## BaAgGa2Ge in #44
r2SCAN results
unscreened free-carrier plasma energy ħω_p: 3.94 eV
lowest bare plasma energy over all polarisations: 3.25 eV
lowest-energy plasmon: 11.95 eV
solar-weighted absorptance of an optically thick sample: 44 %
visible light transmittance of a 10 nm film: 19 %
hyperbolic bandwidth: 0.00 eV

## Sc5CSe5 in #12
r2SCAN results
unscreened free-carrier plasma energy ħω_p: 2.63 eV
lowest bare plasma energy over all polarisations: 2.34 eV
lowest-energy plasmon: 1.01 eV
width of the transparency window above the plasmon: 0.65 eV
solar-weighted absorptance of an optically thick sample: 69 %
visible light transmittance of a 10 nm film: 52 %

## Mg2Rh4Zn2B in #139
r2SCAN results
unscreened free-carrier plasma energy ħω_p: 4.45 eV
lowest-energy plasmon: 16.27 eV
plasmonic quality factor −ε1/ε2 at 633 nm: 0.42
solar-weighted absorptance of an optically thick sample: 39 %
visible light transmittance of a 10 nm film: 38 %
hyperbolic bandwidth: 0.00 eV

## MgTiIn2 in #123
r2SCAN results
unscreened free-carrier plasma energy ħω_p: 3.49 eV
lowest-energy plasmon: 12.86 eV
solar-weighted absorptance of an optically thick sample: 40 %
visible light transmittance of a 10 nm film: 12 %
average interband dielectric loss factor ε″ over the 800–2500 nm band: 35

## AcAu3Si in #107
r2SCAN results
unscreened free-carrier plasma energy ħω_p: 4.72 eV
lowest bare plasma energy over all polarisations: 4.59 eV
lowest-energy plasmon: 12.33 eV
plasmonic quality factor −ε1/ε2 at 633 nm: 1.2
solar-weighted absorptance of an optically thick sample: 35 %
visible light transmittance of a 10 nm film: 33 %

## Ti2Nb2VB6 in Cmmm
r2SCAN results
unscreened free-carrier plasma energy ħω_p: 3.40 eV
lowest bare plasma energy over all polarisations: 2.49 eV
lowest-energy plasmon: 22.27 eV
solar-weighted absorptance of an optically thick sample: 45 %
visible light transmittance of a 10 nm film: 27 %
hyperbolic bandwidth: 0.00 eV

## Sr2TlN in Cmcm
r2SCAN+rVV10 results
unscreened free-carrier plasma energy ħω_p: 2.75 eV
lowest bare plasma energy over all polarisations: 0.82 eV
lowest-energy plasmon: 9.42 eV
solar-weighted absorptance of an optically thick sample: 53 %
visible light transmittance of a 10 nm film: 48 %
hyperbolic bandwidth: 1.56 eV

## Tl8Pb in #139
r2SCAN results
unscreened free-carrier plasma energy ħω_p: 7.11 eV
lowest bare plasma energy over all polarisations: 7.05 eV
lowest-energy plasmon: 10.03 eV
plasmonic quality factor −ε1/ε2 at 633 nm: 0.95
solar-weighted absorptance of an optically thick sample: 21 %
visible light transmittance of a 10 nm film: 21 %

## BaZnAs2 in #139
r2SCAN+rVV10 results
unscreened free-carrier plasma energy ħω_p: 3.79 eV
lowest bare plasma energy over all polarisations: 0.23 eV
lowest-energy plasmon: 1.86 eV
width of the transparency window above the plasmon: 0.00 eV
solar-weighted absorptance of an optically thick sample: 54 %
visible light transmittance of a 10 nm film: 66 %

## Y3IrAu2 in #123
r2SCAN results
unscreened free-carrier plasma energy ħω_p: 5.35 eV
lowest bare plasma energy over all polarisations: 4.54 eV
lowest-energy plasmon: 12.02 eV
plasmonic quality factor −ε1/ε2 at 633 nm: 0.41
solar-weighted absorptance of an optically thick sample: 38 %
visible light transmittance of a 10 nm film: 51 %

## Pd4CuAgAu2 in #123
r2SCAN results
unscreened free-carrier plasma energy ħω_p: 5.67 eV
lowest bare plasma energy over all polarisations: 5.58 eV
plasmonic quality factor −ε1/ε2 at 633 nm: 0.49
solar-weighted absorptance of an optically thick sample: 34 %
visible light transmittance of a 10 nm film: 30 %
hyperbolic bandwidth: 0.00 eV

## Ba2Ir2GaSn3 in Cm
r2SCAN results
unscreened free-carrier plasma energy ħω_p: 3.34 eV
lowest bare plasma energy over all polarisations: 2.24 eV
lowest-energy plasmon: 12.02 eV
plasmonic quality factor −ε1/ε2 at 633 nm: 0.07
solar-weighted absorptance of an optically thick sample: 48 %
visible light transmittance of a 10 nm film: 40 %